β-silicon nitride, Sb incorporated on the Si sublattice, charge 0, spin 1/2, about Cs symmetry, nucleus: N with 3 Si at 1.71 to 1.74 Å, 4.54 Å from the atom with the most spin, mean of 2 alike
functional: hybrid DFT (HSE06)
remark: this charge is never the stable one
isotropic ¹⁴N hyperfine coupling a: 4.88 MHz
axial ¹⁴N hyperfine coupling b (A∥ = a + 2b): 0.42 MHz
quadrupole coupling eQVzz/h of ¹⁴N: -2.08 MHz
field-gradient asymmetry η: 0.38
net spin on the atom (in its Voronoi cell): 0.009 electrons
net s spin on the atom (in its PAW sphere): 0.002 electrons

a-SiO₂ slab with 4.1 surface OH per nm², tetrakis(dimethylamido)hafnium adsorbed on a full inhibitor layer of trimethoxy(phenyl)silane (bound by SiPh(OMe)3 + H* → SiC8H11O2* + CH4O; 2.1 per nm²), lateral cell area 1.45 nm², under 10 Pa of gas
functional: transition-state theory on HSE06-D3(BJ)//r2SCAN+rVV10
remark: not checked against measurements; one patch of a glass that a learned potential made; the slab has a lower form; with estimated vibrations
log10 of the equilibrium fractional coverage by the intact molecule, ignoring reactions (250 °C): -7.4

GaN(0001), with three F for every four top Ga atoms, etch step *GaF2 + *N + HF(g) + H2O(g) → *GaF2-F + *N-H + H2O(g) (HF splitting its H-F bond over GaF2 and N, with H2O as the proton's relay), 1.05 nm^2 surface supercell
functional: ωB97M-V//r2SCAN+rVV10
remark: not checked against measurements; other bonds change too; the polar slab has an unscreened field
reaction energy (from the separated reactants to the separated products): -0.83 eV

formation of GaBr(OH)₂(H₂O) and Ga(OH)₃(H₂O) from HBr and Ga(OH)₂(OGa(OH)₂(H₂O))(H₂O) in aqueous solution, purely implicit solvation in pure water, undissociated molecules at 1 M
functional: PBE0-D3(BJ)/SMD//B3LYP-D4
remark: checked against only a few measurements
Gibbs energy of reaction at 25 °C: -34.6 kJ/mol

indium arsenide (P6₃mc), Holt IDB on the (10-10) plane, sheared in-plane away from the ideal structure, repeat length 30 Å
functional: DFT (r2SCAN)
remark: not checked against measurements; a shift away from the gap comes only from the repetition; the bands overlap
calculated band gap narrowing: 0.143 eV
valence band edge relative to the perfect crystal's: 0.182 eV
conduction band edge relative to the perfect crystal's: 0.039 eV

amorphous Al₂O₃ surface with OH at an areal density of 7.2 nm⁻², Cl atom (bonded to Al; accepting an H bond from O; one of 2 alike) of intact adsorbed AlMeCl2, coverage = 0.90/nm2
functional: r2SCAN on r2SCAN+rVV10 geometries
remark: one small patch, and a learned potential made the glass; the surface is metastable, as it has a lower form
Bader charge of Cl (ground state): -0.81 e
Bader charge of Cl (with the core hole, counting its charge): 0.01 e
adsorbate's gain of Bader electrons with the core hole (which overstates the charge transfer): 0.10
range of the initial-state Cl 2p3/2 shifts over the like atoms (highest less lowest): 0.08 eV

carbon at the coincidence interface of iridium (111) with silicon-terminated 3C-SiC(111), interfacial solute density of one atom per 0.77 nm², 4:3 surface cells in coincidence at 30°, SiC side strained by 1.9% and 1.9%
functional: DFT (r2SCAN)
remark: not checked against measurements; an idealized interface, with no sites tried inside the SiC; the conductor would break within itself first; includes a transfer of charge that parted faces wouldn't have
free-surface segregation energy from an interstitial site in bulk Ir (negative if bound) (solute on the SiC fracture surface): -1.82 eV

electron-impact cracking of OsF₂ gas to OsF⁺ + F + 2e⁻
functional: r2SCAN-D4//ωB97X-D3(BJ)
remark: not checked against measurements
thermochemical threshold energy at 0 K: 14.22 eV

gas-phase dissociative ionization e⁻ + Hmmp → (CH3)2COH + CH2OMe⁺ + 2 e⁻, parent molecule: 1-methoxy-2-methyl-2-propanol
functional: ωB97M-V//ωB97X-D3(BJ)
thermochemical threshold energy at 0 K: 10.46 eV

H-covered AlN(0001) surface, reaction NH3(g) + H* → NH2* + H2(g) (exchange with a surface group; the molecule's H atom bonds to the surface group's H atom, and the rest of the molecule stays on the surface) at a surface Al atom, three out of four top-layer atoms carry H, 1.00 nm² simulation cell
functional: HSE06-D3(BJ)//r2SCAN+rVV10
remark: not checked against measurements
activation barrier (from the adsorbed state): 1.53 eV
transition-state energy (relative to the separated reactants): -1.20 eV
reverse barrier (from the adsorbed products): 0.69 eV

gas-phase reaction Al(CH3CH(CH2)CH3)2I → Al(CH3CH(CH2)CH3)2 + I
functional: a collision-limit estimate on r2SCAN-D4//PBE0-D3(BJ) with Lindemann falloff
remark: not checked against measurements
log10 of an upper bound on the rate constant in s⁻¹ (300 °C, in 100 Pa of N2): -15.8

amorphous InGaZnO₄ with a low mass density of 4.75 g cm⁻³, Ga atom (bonded to 4 O; 4.00 Å from the defect) at an O vacancy (charge +2; the missing O was bonded to 1 In, 1 Ga and 2 Zn; nearest metals Zn at 2.0 Å, Ga at 2.1 Å, Zn at 2.1 Å, In at 2.9 Å and Zn at 3.1 Å)
functional: DFT (r2SCAN)
remark: not checked against measurements; a learned potential made the glass; without the cell's charged background, about 0.2 eV higher per unit of positive charge; with the core hole its sign may differ
initial-state Ga 1s binding-energy shift (relative to its element's mean in the defect-free film): -0.09 eV
initial-state Ga 1s binding-energy shift (relative to the same atom without the defect): -0.15 eV

gaseous IrMeF2⁻, anion of: difluoro(methyl)iridium
functional: ωB97M-V//ωB97X-D3(BJ)
ground-state spin multiplicity: 2

zinc-blende boron nitride, B-on-N antisite, in the q = -2 charge state
functional: DFT (r2SCAN)
remark: such values missed their lab check
initial-state N 1s binding-energy shift from the perfect crystal (mean over 11 atoms 2.6 Å from the defect's centre): -1.60 eV

amorphous mixed oxide of indium, gallium and zinc in the atomic proportions 2:1:2, O atom (neighbours Zn at 1.95 Å (which has 4 O), Zn at 1.96 Å (4 O), In at 2.16 Å (6 O), In at 2.51 Å (5 O)), non-defective cell, melt-quench realization 3, spectrum broadened by 1 eV, photon energies calibrated using the experimental ZnO peak
functional: r2SCAN with half a core hole
remark: such values missed their lab check; a learned potential made the glass
onset of the O K-edge absorption (where the cross-section reaches 0.25 Mb): 531.14 eV
centroid of the O K-edge absorption (over 528 to 548 eV): 538.65 eV
peak energy of the O K-edge absorption (1st of 4 peaks): 533.8 eV
peak energy of the O K-edge absorption (2nd of 4 peaks): 536.7 eV
peak energy of the O K-edge absorption (3rd of 4 peaks): 540.4 eV
peak energy of the O K-edge absorption (4th of 4 peaks): 545.9 eV

isolated Cu adatom at an Sn-alloyed B-type step edge on Cu(111) (Sn in alternate edge sites)
functional: transition-state theory on RPBE with r2SCAN+rVV10's prefactor
remark: the same calculation in r2SCAN+rVV10 missed its lab check on barriers; the adatom is metastable, as it's lower once it enters or rearranges the surface; the added element's arrangement is assumed; only a scale, as the barrier is under 3 kT
rate per path of hopping on the terrace (100 °C): 1.7e+11 s⁻¹
rate per path of hopping on the terrace (250 °C): 3.5e+11 s⁻¹
rate per path of hopping on the terrace (400 °C): 5.2e+11 s⁻¹

the aqueous cleavage of the Si-N bond of Si(OH)3-NHSiH3 (a cluster model of silicon nitride) by OH⁻ with N(CH3)4⁺, 3 further explicit waters, etchant at 1 mol/L, its parts already together, associative path
functional: ωB97M-V/SMD//B3LYP-D4
remark: this method missed its lab check; ωB97M-V's Si-N barriers are far below those from measured etch rates
gas-phase electronic part of the Gibbs energy barrier at 25 °C: 51.3 kJ/mol
continuum solvation part of the Gibbs energy barrier at 25 °C: -1.5 kJ/mol
zero-point part of the Gibbs energy barrier at 25 °C: -1.7 kJ/mol
thermal enthalpy part of the Gibbs energy barrier at 25 °C: -6.3 kJ/mol
entropic (-TΔS) part of the Gibbs energy barrier at 25 °C: 17.4 kJ/mol

the reaction cyclo[CCH2CH2CCHCH2CH2CH]* + O* → cyclo[CCCH2CH2CCHCH2CH2]* + OH* on Ir(211)
functional: optB88-vdW//rev-vdW-DF2
remark: not checked against measurements
reaction energy (each species adsorbed separately): -0.55 eV

silicon carbide (P6₃mc), decohesion between adjacent (10-11) planes, 4H crystal split into Si- and C-terminated halves between atomic planes separated by 0.48 Å
functional: r2SCAN+rVV10 on r2SCAN geometries
remark: not checked against measurements
peak traction (in rigid separation, estimated at r2SCAN's peak opening): 65.9 GPa

amorphous In-Ga-Zn oxide (In:Ga:Zn = 10:1:1), In atom (neighbours O at 2.08, 2.09, 2.14, 2.26 and 2.28 Å; nearest metal In at 3.20 Å; 2.19 Å from the defect) at an O vacancy (charge +1; the missing O was bonded to 4 In; nearest metals In at 2.2 Å, In at 2.2 Å, In at 2.3 Å, In at 2.3 Å and In at 3.4 Å)
functional: DFT (r2SCAN)
remark: not checked against measurements; a learned potential made the glass; it may ionize in a larger cell; this method's Ga and In couplings were 30 to 70% too small in two measured radicals; the isotropic part lacks core polarization; this form is never the stable one in HSE06
isotropic ¹¹⁵In hyperfine coupling: 422 MHz
principal ¹¹⁵In hyperfine value (smallest in size): 404 MHz
principal ¹¹⁵In hyperfine value (middle in size): 405 MHz
principal ¹¹⁵In hyperfine value (largest in size): 457 MHz

germanium (Fd-3m), ordered alloy formed by replacing 1 out of every 16 Ge atoms with B, charge-neutral Ge₁₅B cell with F-43m symmetry, under [111] uniaxial tensile stress, remaining stresses zero
functional: DFT (r2SCAN)
strain energy (at 14.4% tensile strain): 164.3 meV/atom
strain energy (at 15% tensile strain): 175.7 meV/atom
strain energy (at 15.6% tensile strain): 187.3 meV/atom
strain energy (at 16.2% tensile strain): 199.2 meV/atom
strain energy (at 17.5% tensile strain): 222.4 meV/atom

gas-phase reaction ZrH4 + H2S → ZrH3(SH) + H2
functional: r2SCAN-D4//PBE0-D3(BJ)
remark: not checked against measurements; the reactants first form a complex; the barrier from the reactants' complex may be much higher
activation enthalpy at 298 K (one step, from separated reactants): -40.4 kJ/mol

gas-phase dissociation BH2(tBu) → BH2 + tBu
functional: CCSD(T)//ωB97X-D3(BJ)
remark: not checked against measurements
bond dissociation energy at 0 K: 4.10 eV

pristine bixbyite In₂O₃(111) surface, reaction InCl3(CO)* + 3 H* (on O) → In vacancy holding 3 H + InCl3(CO)(g) at a top In atom (originally bonded to 5 O), 1.78 nm^2 surface supercell
functional: rev-vdW-DF2//r2SCAN+rVV10
remark: not checked against measurements; a state may be metastable; the last uptake includes an O atom's return to its site
desorption energy of the etch product: 2.07 eV